Simulation summary

| formula | case | method | remark | mean initial-state O 1s BE shift of the 6 atoms with 3 Ga nearest neighbors (vs. the overall O mean) [eV] | average initial-state O 1s binding energy shift of the 4 atoms bonded to 1 Ga and 3 Zn, relative to the average over all O atoms [eV] | average initial-state O 1s binding energy shift of the 6 atoms bonded to 2 In and 1 Ga, relative to the average over all O atoms [eV] | average initial-state O 1s binding energy shift of the 4 atoms bonded to 2 In and 2 Ga, relative to the average over all O atoms [eV] | mean deviation of the initial-state 1s binding energy from the all-oxygen average for the 7 oxygen atoms bonded to 2 In, 1 Ga and 1 Zn [eV] | average initial-state O 1s binding energy shift of the 8 atoms bonded to 2 In and 1 Zn, relative to the average over all O atoms [eV] |
|---|---|---|---|---|---|---|---|---|---|
| amorphous InGaZnO4 quenched at 270 K/ps | 96 O atoms, defect-free, quenched sample 5 | DFT-r2SCAN | not checked against measurements; a learned potential made the glass | 0.35 | -0.16 | -0.02 | 0.23 | 0.19 | -0.37 |